{"formula": "Sc3SeS2 (01-12)", "sg": "P-3m1, no. 164", "xc": "r2SCAN", "workfunction [eV]": 2.87}
{"formula": "Zr6Os2Ir (109)", "sg": "I4/mmm, no. 139", "xc": "r2SCAN", "workfunction [eV]": 4.17}
{"formula": "Cu9Au5", "sg": "R-3m", "case": "(10-11) surface", "xc": "r2SCAN", "workfunction [eV]": 4.72}
{"formula": "LaPtAl3 (110)", "sg": "I4mm, no. 107", "xc": "r2SCAN", "workfunction [eV]": 3.80}
{"formula": "Ta2CuZn3", "sg": "P63/mmc", "case": "(10-10) surface", "xc": "r2SCAN", "workfunction [eV]": 4.50}
{"formula": "CsCu3S3 (110)", "sg": "Pm-3n, no. 223", "xc": "r2SCAN", "workfunction [eV]": 3.54}
{"formula": "Fe7Ni8Ga (111)", "sg": "I4/mmm, no. 139", "xc": "r2SCAN", "workfunction [eV]": 4.85}
{"formula": "Cs2In2Sb2I (107)", "sg": "Immm, no. 71", "xc": "r2SCAN+rVV10", "workfunction [eV]": 3.50}
{"formula": "ZrPt3 (0001)", "sg": "P6_3/mmc, no. 194", "xc": "r2SCAN+rVV10", "workfunction [eV]": 5.08}
{"formula": "cubic SrVO3 (110)", "sg": "Pm-3m, no. 221", "xc": "r2SCAN", "workfunction [eV]": 4.12}
{"formula": "GaTi3N2 (10-12)", "sg": "P6_3/mmc, no. 194", "xc": "r2SCAN", "workfunction [eV]": 3.44}
{"formula": "C54 NbSi2", "sg": "Fddd", "case": "(111) surface", "xc": "r2SCAN", "workfunction [eV]": 4.52, "measured": "NbSi2 (P6222): work function = 4.2 eV"}